Calculated properties

Compound & Space group & Case & Method & Remark & Result \\
\hline
silicon(IV) selenide (SiSe$_2$) & P2$_1$/c & free holes & r²SCAN + SOC & - & thermoelectric power at room temperature and a carrier density of 1e+18 cm⁻³ 716 μV K⁻¹; thermoelectric power at room temperature and a carrier density of 1e+19 cm⁻³ 518 μV K⁻¹; thermoelectric power at room temperature and a carrier density of 1e+20 cm⁻³ 320 μV K⁻¹; thermoelectric power at room temperature and a carrier density of 1e+21 cm⁻³ 127 μV K⁻¹ \\
uranyl metaborate (UB$_2$O$_6$) & C2/c & n-type conduction & r²SCAN + SOC & The electrons are so heavy that they may hop rather than move in bands, which the calculation assumes & thermoelectric power at room temperature and a carrier density of 1e+18 cm⁻³ -880 μV K⁻¹; thermoelectric power at room temperature and a carrier density of 1e+19 cm⁻³ -682 μV K⁻¹; thermoelectric power at room temperature and a carrier density of 1e+20 cm⁻³ -484 μV K⁻¹; thermoelectric power at room temperature and a carrier density of 1e+21 cm⁻³ -285 μV K⁻¹ \\
As2 O8 Sr1 Zr1 & C2/m & free holes & HSE06 + SOC & - & thermoelectric power at room temperature and a carrier density of 1e+18 cm⁻³ 756 μV K⁻¹; thermoelectric power at room temperature and a carrier density of 1e+19 cm⁻³ 557 μV K⁻¹; thermoelectric power at room temperature and a carrier density of 1e+20 cm⁻³ 359 μV K⁻¹; thermoelectric power at room temperature and a carrier density of 1e+21 cm⁻³ 162 μV K⁻¹ \\
Cd2Sn2Sb3As & C2 & holes & r²SCAN + SOC & The undoped crystal's own electrons and holes change the coefficient by 10 μV/K or more up to 10¹⁹ per cm³ at 300 K, up to 10¹⁹ at 600 K and up to 10²⁰ at 900 K, and the second set's often at heavier doping and lower temperature too. Those values, of which some even have their sign reversed, hang on the gap, and on giving electrons and holes the same relaxation time. r2SCAN usually makes a gap too narrow. HSE06 gives these bands a gap of 0.04 eV & thermoelectric power at room temperature and a carrier density of 1e+18 cm⁻³ 9 μV K⁻¹; thermoelectric power at room temperature and a carrier density of 1e+19 cm⁻³ 178 μV K⁻¹; thermoelectric power at room temperature and a carrier density of 1e+20 cm⁻³ 76 μV K⁻¹; thermoelectric power at room temperature and a carrier density of 1e+21 cm⁻³ 30 μV K⁻¹ \\
As1 Mg2 O7 P1 & Cm & n-type conduction & r²SCAN + SOC & - & thermoelectric power at room temperature and a carrier density of 1e+18 cm⁻³ -407 μV K⁻¹; thermoelectric power at room temperature and a carrier density of 1e+19 cm⁻³ -216 μV K⁻¹; thermoelectric power at room temperature and a carrier density of 1e+20 cm⁻³ -70 μV K⁻¹ \\
tin niobium fluoride SnNbF$_7$ & P2$_1$/m & n-type conduction & HSE06 + SOC & The electrons are so heavy that they may hop rather than move in bands, which the calculation assumes & thermoelectric power at room temperature and a carrier density of 1e+18 cm⁻³ -736 μV K⁻¹; thermoelectric power at room temperature and a carrier density of 1e+19 cm⁻³ -538 μV K⁻¹; thermoelectric power at room temperature and a carrier density of 1e+20 cm⁻³ -341 μV K⁻¹; thermoelectric power at room temperature and a carrier density of 1e+21 cm⁻³ -159 μV K⁻¹ \\
F7 Si1 Y1 & P2$_1$ & n-type conduction & r²SCAN + SOC & The electrons are so heavy that they may hop rather than move in bands, which the calculation assumes & thermoelectric power at room temperature and a carrier density of 1e+18 cm⁻³ -719 μV K⁻¹; thermoelectric power at room temperature and a carrier density of 1e+19 cm⁻³ -521 μV K⁻¹; thermoelectric power at room temperature and a carrier density of 1e+20 cm⁻³ -323 μV K⁻¹; thermoelectric power at room temperature and a carrier density of 1e+21 cm⁻³ -131 μV K⁻¹ \\
silicon(IV) oxide (SiO$_2$) & R$\bar{3}$ & free holes & r²SCAN + SOC & The holes are so heavy that they may hop rather than move in bands, which the calculation assumes & thermoelectric power at room temperature and a carrier density of 1e+18 cm⁻³ 756 μV K⁻¹; thermoelectric power at room temperature and a carrier density of 1e+19 cm⁻³ 558 μV K⁻¹; thermoelectric power at room temperature and a carrier density of 1e+20 cm⁻³ 360 μV K⁻¹; thermoelectric power at room temperature and a carrier density of 1e+21 cm⁻³ 159 μV K⁻¹ \\